AlN, Bi-on-Al substitution, direction-averaged, q = +2, n_def = 1e20 cm⁻³, carrier-phonon scattering not included by r2SCAN + T-matrix and Boltzmann transport (remark: this method missed its lab check on dopants that give free carriers; the defect's scattering is probably a little low) => lattice thermal conductivity at 300 K (free paths limited by boundaries to 20 nm) 27.8 W/(m K), lattice thermal conductivity at 300 K (free paths limited by boundaries to 100 nm) 54.8 W/(m K), lattice thermal conductivity at 300 K (free paths limited by boundaries to 1000 nm) 78.3 W/(m K)
4H-SiC [P63mc], Zn on Si's site, 4H polytype, hexagonal (h) Si site, neutral, 2 unpaired electrons, averaged over directions by PBEsol (partly with r2SCAN force constants) + T-matrix and Boltzmann transport (remark: the same calculation in r2SCAN missed its lab check; leaves out scattering by the defect's spin or reorientation; rough, as its electronic state depends on the k-points; sensitive to a small gap between the defect's levels) => lattice thermal conductivity at 300 K (1e17 defects/cm³) 422 W/(m K), lattice thermal conductivity at 300 K (1e18 defects/cm³) 398 W/(m K), lattice thermal conductivity at 300 K (1e19 defects/cm³) 310 W/(m K), lattice thermal conductivity at 300 K (1e20 defects/cm³) 165 W/(m K)
rhombohedral ZnInGaO4 [No. 160], substitutional Y on the Ga site (Y_Ga), ordered supercell, charge state 0, isotropic average by PBEsol (partly with r2SCAN force constants) + T-matrix and Boltzmann transport (remark: the same calculation in r2SCAN missed its lab check; the real, disordered material conducts heat much less well) => lattice thermal conductivity at 300 K (1e17 defects/cm³) 23.2 W/(m K), lattice thermal conductivity at 300 K (1e18 defects/cm³) 23.2 W/(m K), lattice thermal conductivity at 300 K (1e19 defects/cm³) 22.9 W/(m K), lattice thermal conductivity at 300 K (1e20 defects/cm³) 21.1 W/(m K), lattice thermal conductivity at 300 K (1e21 defects/cm³) 15.4 W/(m K)
α-Al2O3 [No. 167], substitutional Ni on the Al site (Ni_Al), q = -1, S = 2/2, n_def = 1×10²⁰ cm⁻³, without phonon–carrier scattering, orientational average by HSE06 (partly with r2SCAN force constants) + T-matrix and Boltzmann transport (remark: the same calculation in r2SCAN missed its lab check on dopants that give free carriers; leaves out scattering by the defect's spin or reorientation) => lattice thermal conductivity at 300 K (with only the defect's mass change) 34.2 W/(m K)
cubic C [No. 227], O at an interstitial site (O_i), defect conc. 1E20/cm³, charge 0 by HSE06 (partly with r2SCAN force constants) + T-matrix and Boltzmann transport (remark: the same calculation in r2SCAN missed its lab check; from a small supercell, whose images affect the defect strongly) => lattice thermal conductivity at 300 K (free paths limited by boundaries to 20 nm) 68.2 W/(m K), lattice thermal conductivity at 300 K (free paths limited by boundaries to 100 nm) 209 W/(m K), lattice thermal conductivity at 300 K (free paths limited by boundaries to 1000 nm) 527 W/(m K)